Computed values

The reaction EtOH → OEt* + H* (by O-H scission, opening one of the surface's Si-O bonds; EtOH = ethanol) on a-SiO₂ with a surface OH coverage of 4.1 per nm² (cell footprint 1.45 nm², gas pressure set to 10 Pa) was studied in transition-state theory on HSE06-D3(BJ)//r²SCAN+rVV10 (remark: r2SCAN+rVV10 missed its lab check on sticking probabilities; a lower path may exist; one patch of a glass that a learned potential made; the slab has a lower form; with estimated vibrations), where its log10 of the rate constant from the adsorbed state in s⁻¹ at 250 °C equals -0.2.
The reaction MoF6 → MoF5* + F* (with one of the surface's O pulled off it and onto the Mo in the product's settled form) on a-HfO₂ with a surface OH coverage of 6.7 per nm² (slab cell with a surface area of 1.19 nm²) was studied in HSE06-D3(BJ)//r²SCAN+rVV10 (remark: r2SCAN+rVV10 missed its lab check on barriers; a higher saddle may lie on the way; one patch of a glass that a learned potential made; other bonds change too), where its ΔETS (vs. separated reactants) equals -2.10 eV.
An O atom (bonded to 2 Si at 1.62 Å with an angle of 127°; 5.0 Å into the amorphous SiO2 from the interface) in a stack of SiO₂/Ge(001) stack was studied in r²SCAN ΔSCF on HSE06 geometries (remark: atoms' shifts narrowly missed their lab check; one small model of the interface), where its O 1s binding energy shift relative to the average inside the amorphous SiO₂ equals -0.04 eV.
an m-ZrO₂ (011) slab in vacuum (P21/c, 10 cation layers) (zero adsorbate coverage) was studied in r²SCAN+rVV10 (remark: not checked against measurements), where its mean cation–anion bond length in cation layer 1 (numbered from the surface, average of the two faces) equals 2.078 angstrom, its mean cation–anion bond length in cation layer 2 (numbered from the surface, average of the two faces) equals 2.138 angstrom, its mean cation–anion bond length in cation layer 3 (numbered from the surface, average of the two faces) equals 2.141 angstrom, its mean cation–anion bond length in cation layer 4 (numbered from the surface, average of the two faces) equals 2.145 angstrom and its mean cation–anion bond length in cation layer 5 (numbered from the surface, average of the two faces) equals 2.144 angstrom.
the reaction Ni(cyclo[CCHCHCHCH])(CH2CHCH2)* → Ni(CH2CHCH2)* + cyclo[CCHCHCHCH]* on Ni/Si-terminated NiSi(111) was studied in harmonic transition-state theory on rev-vdW-DF2 (remark: this method missed its lab check on barriers; the barrier may be far too high, as the path may not begin at the reactant's lowest pose; DFT didn't follow the whole path), where its log10 of the forward rate coefficient in s⁻¹ at 200 °C equals 7.4, its log10 of the forward rate coefficient in s⁻¹ at 300 °C equals 8.2, its log10 of the forward rate coefficient in s⁻¹ at 400 °C equals 8.8 and its log10(k_rev/s⁻¹) at 300 °C, per site at unit coverages equals 3.6.
a ferroelectric o-phase (Pca21) Hf₀.₅Zr₀.₅O₂ (001) layer between two grounded Ti-terminated TiN (111) contacts (thickness: 8 cation planes, alloy: ordered, electrodes: TiN (B1) strained to the film, model: abrupt single-domain, P reference: cubic fluorite) was studied in PBEsol on r²SCAN+rVV10 geometries (remark: not checked against measurements; the film became distorted at an interface), where its normal component of the electric field within the film (negative if directed against the polarisation) equals -1.5 MV/cm.
Within RPBE//r²SCAN+rVV10, the etch step *AlCl + *Cl → AlCl2(g) (the Al is an adatom, and takes Cl from the terrace) on Cl-covered Al(111) (5.4 Cl atoms per nm² on the terrace) (A = 1.10 nm² per surface cell) (remark: not checked against measurements; another form of the site takes a further ligand with no barrier) is found to have a reaction energy with the products still adsorbed of -0.46 eV.
Within LAK with a full core hole on r²SCAN geometries, an O atom (of a hydroxyl; neighbours Zn at 2.04 Å (which has 5 O), Zn at 2.05 Å (4 O), In at 2.14 Å (5 O); H at 0.991 Å; 0.99 Å from the defect) at interstitial H (charge +1; as a hydroxyl; nearest metals In at 2.5 Å, Zn at 2.5 Å, Zn at 2.5 Å, Zn at 2.7 Å and In at 2.8 Å) in amorphous In-Ga-Zn oxide (In:Ga:Zn = 1:1:4) (1 eV broadening, energy scale calibrated to ZnO's measured peak) (remark: such values missed their lab check; a learned potential made the glass; includes a lasting rearrangement of the glass) is found to have an O K-edge onset energy (σ = 0.25 Mb) of 533.85 eV, a centre of gravity of the oxygen K-edge X-ray absorption spectrum over 528–548 eV of 539.59 eV, a X-ray absorption peak energy Ep (O K edge, 1st of 2 peaks) of 537.3 eV and an energy of the 2nd of 2 maxima in the oxygen K-edge X-ray absorption spectrum of 539.0 eV.
bismuth-doped SiGe (F-43m) with a dopant concentration of 7.3×10²⁰ atoms/cm³ (3.12% of the silicon replaced) (ordered alloy, periodically repeated neutral dopants, lattice constants fixed at the undoped r2SCAN values, no SOC) was studied in LAK on r²SCAN geometries (remark: not checked against measurements), where its free-electron count per dopant equals 1.
Within transition-state theory on RPBE//r²SCAN+rVV10, the reaction H* + H* → H2(g) (recombinative desorption) at two bonded surface atoms (Ga-H and N-H) on otherwise clean (101̄0) surface of GaN subjected to +3.0% strain in the surface plane (lateral cell area of 1.40 nm²) (remark: r2SCAN+rVV10 missed its lab check on barriers) is found to have a log10 of the rate constant in s⁻¹ at 700 °C of 2.0, a log10 of the rate constant in s⁻¹ at 900 °C of 4.0 and a log10 of the rate constant in s⁻¹ at 1100 °C of 5.4.
Within DFT-r2SCAN, an O atom (bonded to 3 Zn; 3.12 Å from the defect) at an O vacancy (charge 0; the missing O was bonded to 2 Ga and 2 Zn; nearest metals Ga at 1.4 Å, Ga at 1.6 Å, Zn at 2.1 Å, Zn at 2.6 Å and Ga at 3.4 Å) in amorphous ternary oxide containing gallium and zinc in a mole ratio of 2 to 1 (remark: not checked against measurements; a learned potential made the glass; with the core hole its sign may differ) is found to have an initial-state O 1s core-level binding energy shift relative to the O average in the defect-free film of -1.12 eV and an O 1s BE shift (initial state only, same atom, defective minus pristine) of 0.11 eV.
Within DFT-HSE06, wurtzite AlN co-doped with Zn (12.5% of cation sites) and Sn (12.5% of cation sites) (0 GPa, Al₃₆Zn₆Sn₆N₄₈ quasirandom supercell, single configuration) is found to have a longitudinal acoustic velocity along c (open circuit) of 9.22 km/s.
Within scalar-relativistic MP2, an isolated pair of neutral Ni and Sn atoms (lowest electronic state found, head-on collision, by centre-of-mass energy) (remark: not checked against measurements) is found to have a minimum internuclear distance at a collision energy of 30 eV of 1.339 angstrom, a minimum internuclear distance at a collision energy of 100 eV of 1.096 angstrom and a minimum internuclear distance at a collision energy of 300 eV of 0.859 angstrom.
gaseous GaCl3(OMe2) (name: trichloro(dimethyl ether)gallium) was studied in B2GP-PLYP-D3(BJ)//ωB97X-D3(BJ) (remark: not checked against measurements), where its vertical ionization energy equals 10.89 eV, its adiabatic ionization energy (AIE) equals 10.15 eV, its adiabatic electron affinity (anion is a weakly bound complex of fragments) equals 1.01 eV and its vertical electron detachment energy of the weakly bound anionic fragment complex equals 3.38 eV.
gas-phase FeF(CO) fragmenting into Fe(CO) and atomic fluorine was studied in CCSD(T)//ωB97X-D3(BJ) (remark: not checked against measurements; a ground state's spin is unsure), where its BDE at 0 K equals 5.84 eV.
adsorbed HI on bare Ir(111) (intact molecule, surface coverage 0.98 nm^-2) was studied in r²SCAN+rVV10 (remark: at best metastable, as a reacted form is lower in r2SCAN+rVV10), where its E_def,surf equals 0.07 eV, its adsorbate deformation energy equals 0.01 eV, its interaction energy of the deformed adsorbate and surface equals -0.86 eV, its ΔEc,nl on adsorption (nonlocal dispersion term) equals -0.31 eV, its ΔZPE of adsorption equals 0.03 eV and its top harmonic vibrational wavenumber of the adsorbate equals 2129 cm^-1.